Simulation summary

formula & space group & system & functional & remark & formation energy [eV] \\
\hline
SrBiNO5 & P1 & neutral O monovacancy (site 6 of 6), 32-atom supercell, referenced to the pure elements & r²SCAN & - & 1.33 \\
tungsten vanadium rhenium sulfide (W2VReS8) & Imm2 & neutral H at an interstitial site, 24-atom supercell, referenced to the pure elements & r2SCAN+rVV10 & - & 1.33 \\
Zr-Nb-Au compound Zr2NbAu & P4/mmm & neutral Nb monovacancy, 32-atom supercell, referenced to the pure elements & MACE-MPA-0 (machine-learned potential) & - & 1.63 \\
Mn-Pd compound MnPd7 & Fm-3m & neutral H at an interstitial site, 32-atom host supercell, Pd-rich regime & PET-OMat-S (machine-learned potential) & not the ground state & -0.08 \\
Hf-Pd-In compound HfPd6In & P4/mmm & neutral Pd antisite on the Hf site, 32-atom supercell, referenced to the pure elements & r²SCAN & - & 4.08 \\
lead cadmium tin selenide (Pb4Cd3SnSe8) & Pm & neutral Cd monovacancy (site 1 of 3), 32-atom supercell, referenced to the pure elements & HSE & - & 1.25 \\
Sr3LaTaAl3O12 & Amm2 & neutral Sr monovacancy (site 1 of 2), 40-atom supercell, referenced to the pure elements & r²SCAN & - & 9.62 \\
potassium calcium tin oxide (K2CaSnO4) & P2/m & neutral Ca antisite on the K site (site 2 of 2), 32-atom supercell, referenced to the pure elements & LDA & doubtful: it includes the strain energy of another functional's geometry & -1.33 \\
Ba-Sr-Pd compound Ba2SrPd9 & C2/m & neutral Sr self-interstitial, 36-atom supercell, referenced to the pure elements & r2SCAN+SOC & doubtful: it includes the strain energy of another functional's geometry & 1.18 \\
magnesium zinc oxide (MgZn7O8) & Cm & neutral Zn monovacancy (site 5 of 7), 32-atom supercell, referenced to the pure elements & mBEEF & doubtful: it includes the strain energy of another functional's geometry & 5.70 \\
Ba7BiSb2O2 & I4/mmm & neutral Sb monovacancy, 24-atom supercell, referenced to the pure elements & HSE & doubtful: it includes the strain energy of another functional's geometry & 4.24 \\
W2CrTeO12 & P1 & neutral O self-interstitial, 32-atom supercell, referenced to the pure elements & r2SCAN+rVV10 & doubtful: it includes the strain energy of another functional's geometry & 1.61 \\
barium platinum copper germanide (Ba2Pt3CuGe4) & P-4m2 & neutral Pt antisite on the Ge site (site 2 of 3), 30-atom supercell, referenced to the pure elements & LDA & doubtful: it includes the strain energy of another functional's geometry & 1.10 \\
Ga5Al2As3Sb4 & Imm2 & neutral As-on-Sb antisite (next to 1 Al and 3 Ga), 28-atom cell, from the pure elements & r2SCAN+D4+SOC & doubtful: it includes the strain energy of another functional's geometry & -0.44 \\
tungsten chromium boride (WCrB) & Immm & neutral W antisite on the Cr site, 30-atom supercell, referenced to the pure elements & GGA-PBEsol & - & 1.08 \\
hafnium tantalum silicide (HfTa3Si2) & Fmm2 & neutral Hf monovacancy, 36-atom supercell, referenced to the pure elements & LDA & doubtful: it includes the strain energy of another functional's geometry & 4.13 \\